Q: What does r²SCAN give for cubic PtIr$_7$ (Fm$\bar{3}$m)?
A: The density of states within about 0.4 eV of the Fermi level is 1.049 states/eV per atom.

Task: estimate the HSE result for rhombohedral SnPbSSe (R3m).
Answer: formation energy -0.48 eV per atom

Task: estimate the PET-MAD-S 1.6 (machine-learned potential) result for monoclinic AlCsTe$_2$ (C2/c).
Answer: shear modulus (Hill average) 7.06 GPa, Young's modulus (Hill average) 17.61 GPa, Poisson's ratio (Hill average) 0.247, longitudinal speed of sound in a polycrystal 2.255 km/s, transverse speed of sound in a polycrystal 1.307 km/s and elastic Debye temperature 124.6 K

Q: What does PBEsol+D3(BJ) give for the (11$\bar{2}$0) rhombohedral Zn$_5$SSe$_3$Te surface (R3m) (8.0 Å film)?
A: The ionization potential is 5.64 eV.

Q: What does PBEsol+DMFT give for an O substitutional on N (next to 1 Hf, 1 Ti and 4 Zr) in tetragonal TiZr$_3$HfN$_5$ (I4mm) (10% O)?
A: The largest lasting moment of a d shell in the paramagnet is 0.200 μB and the largest instantaneous moment of a d shell is 1.474 μB.

Task: estimate the MS-PBEl result for Al substituting for Ga (site 1 of 2) in Ti8Ga4CN3 (P-3m1) (25% Al).
Answer: density of states within about 0.4 eV of the Fermi level 0.402 states/eV per atom

Q: What does r2SCAN+rVV10 give for tetragonal ZnMgTe$_2$ (I$\bar{4}$2d)?
A: The formation energy is -0.76 eV per atom.

Task: estimate the mTASK result for a Li substitutional on Mg in orthorhombic Zn$_2$MgS$_2$Te (Imm2) (1 in 5).
Answer: calculated widest gap near the Fermi level 2.678 eV and calculated gap between filled and empty levels 0.000 eV

Q: What does GGA-PBEsol give for monoclinic Ba$_2$SiS$_4$ (barium orthothiosilicate) (P2$_1$/m)?
A: The calculated widest gap near the Fermi level is 2.926 eV and the calculated gap between filled and empty levels is 2.926 eV.

Task: estimate the r²SCAN result for neutral interstitial Ga in triclinic GaSnCsF$_6$ (P1) (27-atom cell).
Answer: net spin moment of the cell 1 μB and largest spin moment on one atom 0.236 μB

Q: What does GGA-PBEsol give for the (100) tetragonal Bi$_2$Sc$_4$O surface (I4/mmm) (10.7 Å film)?
A: The mean distance to the nearest neighbour is 2.474 Å, the distance between the film's outermost nuclei is 8.714 Å and the shortest distance between two atoms is 2.100 Å.

Task: estimate the r2SCAN+SOC result for Se substituting for N (site 6 of 6) in HfZr4TiN6 (P4mm) (1 in 24).
Answer: density of states within about 0.4 eV of the Fermi level 0.357 states/eV per atom

Q: What does r2SCAN+rVV10 give for the (101) tetragonal Pb$_2$AlZr$_5$ surface (I4/mcm) (9.9 Å film)?
A: The density of states within about 0.2 eV of the Fermi level is 0.991 states/eV per atom.

Q: What does AM05 give for the (010) monoclinic In$_2$F$_3$ surface (C2/m) (6.5 Å film)?
A: The ionization potential is 5.07 eV.

Q: What does HSE give for Sc2NiIn (P4/mmm)?
A: The density of states within about 0.2 eV of the Fermi level is 0.437 states/eV per atom and the mean Fermi velocity is 5.568 10⁵ m/s.

Task: estimate the r²SCAN result for a Ge substitutional on Si in tetragonal Au$_6$LaSi$_2$ (P4/mmm) (1 in 8).
Answer: density of states within about 0.4 eV of the Fermi level 0.343 states/eV per atom

Q: What does GGA-PBEsol give for rhombohedral Sn$_2$Pd$_3$Sc$_2$ (R3m) (remark: without LO-TO splitting)?
A: The highest zone-center phonon frequency is 230 cm⁻¹.

Q: What does PBEsol+D3(BJ) give for Na4MgZnCl4Br4 (Immm) (remark: doubtful: it includes the strain energy of another functional's geometry)?
A: The energy of mixing from Na2MgCl2Br2 and Na2ZnCl2Br2 in the Cmmm structure is 0.629 meV/atom.

Q: What does r²SCAN give for a Mn substitutional on Sc (site 2 of 5) in rhombohedral InSc$_5$YN$_7$ (R3m) (1 in 15)?
A: The substitution energy is 3.96 eV.

Q: What does TM give for a neutral Ti vacancy (site 3 of 4) in monoclinic Ti$_6$NbZrSi$_8$ (P2/m) (32-atom cell, from the pure elements) (remark: doubtful: it includes the strain energy of another functional's geometry)?
A: The formation energy is 2.16 eV.

Q: What does GGA-PBEsol give for tetragonal Zn$_4$STe$_3$ (I$\bar{4}$2m)?
A: The calculated smallest direct gap is 1.265 eV.

Task: estimate the HSE result for a vanadium substitutional on Ti in tetragonal TiAg$_2$Li$_2$S$_4$ (I$\bar{4}$2m) (1 in 4).
Answer: calculated widest gap near the Fermi level 1.847 eV, calculated gap between filled and empty levels 1.847 eV, net spin moment of the cell 1 μB and largest spin moment on one atom 0.990 μB

Task: estimate the r²SCAN result for rhombohedral NiFe$_3$ (R$\bar{3}$m).
Answer: lattice constant a 8.041 Å and lattice constant c 2.467 Å

Task: estimate the GW (G₀W₀@r2SCAN) result for a Ga substitutional on Tl in tetragonal TlLiSe$_2$ (I$\bar{4}$2d) (1 in 8).
Answer: calculated widest gap near the Fermi level 1.912 eV and calculated gap between filled and empty levels 1.912 eV